1. Ti4InBiN2 in P-6m2, #187: PET-OMAD-S (machine-learned potential) arithmetic mean of the Voigt and Reuss shear moduli 62.62 GPa, Hill Young's modulus E_H 161.9 GPa, elastic stiffness constant C11 222.7 GPa, elastic stiffness constant C12 81.30 GPa, elastic stiffness constant C13 90.08 GPa, elastic stiffness constant C33 202.4 GPa
2. MnCo2Fe3 in P-3m1: MEAM (force field) arithmetic mean of the Voigt and Reuss shear moduli 73.32 GPa, Hill Young's modulus E_H 195.4 GPa, highest zone-center phonon frequency of the computed cell 292.1 cm⁻¹, mixing energy relative to CoFe and MnFe in the Pm-3m structure -23.02 meV per atom, VRH Poisson's ratio 0.332, aggregate compressional wave velocity V_P 6.025 km s⁻¹
3. Cd3HgSe4 in Amm2: PET-OMat-S (machine-learned potential) arithmetic mean of the Voigt and Reuss shear moduli 14.62 GPa, Hill Young's modulus E_H 39.42 GPa, VRH Poisson's ratio 0.349, aggregate compressional wave velocity V_P 3.270 km s⁻¹, isotropic aggregate V_S 1.577 km s⁻¹, θ_D from elastic constants 169.6 K
4. Hf3N4 (trihafnium tetranitride) in Pnma, #62: DFT-PBEsol arithmetic mean of the Voigt and Reuss shear moduli 106.5 GPa, Hill Young's modulus E_H 275.3 GPa, VRH Poisson's ratio 0.292, aggregate compressional wave velocity V_P 5.542 km s⁻¹, isotropic aggregate V_S 3.004 km s⁻¹, θ_D from elastic constants 437.3 K
5. La6AlTe2 in P-62m, #189: PET-MAD-S 1.6 (machine-learned potential) arithmetic mean of the Voigt and Reuss shear moduli 13.15 GPa, Hill Young's modulus E_H 35.76 GPa, elastic stiffness constant C11 56.36 GPa, elastic stiffness constant C12 42.27 GPa, elastic stiffness constant C13 31.58 GPa, elastic stiffness constant C33 59.48 GPa
6. Sc3RuGa2Al2Zn in Amm2, #38: PET-MAD-S 1.6 (machine-learned potential) arithmetic mean of the Voigt and Reuss shear moduli 54.82 GPa, Hill Young's modulus E_H 136.2 GPa, highest zone-center phonon frequency of the computed cell 371.1 cm⁻¹, mixing energy relative to Sc3RuGa2Al3 and Sc3RuGa2Zn3 in the P-62m structure -6.350 meV per atom, VRH Poisson's ratio 0.242, aggregate compressional wave velocity V_P 5.530 km s⁻¹
7. CsRb2MgBr5 in Immm, #71: MACE-MPA-0 (machine-learned potential) arithmetic mean of the Voigt and Reuss shear moduli 6.39 GPa, Hill Young's modulus E_H 16.48 GPa, VRH Poisson's ratio 0.290, aggregate compressional wave velocity V_P 2.510 km s⁻¹, isotropic aggregate V_S 1.365 km s⁻¹, θ_D from elastic constants 133.5 K
8. CsRbScAgF6 in R3: SevenNet-l3i5 (machine-learned potential) arithmetic mean of the Voigt and Reuss shear moduli 13.01 GPa, Hill Young's modulus E_H 35.34 GPa, highest zone-center phonon frequency of the computed cell 495.2 cm⁻¹, VRH Poisson's ratio 0.359, aggregate compressional wave velocity V_P 3.690 km s⁻¹, isotropic aggregate V_S 1.732 km s⁻¹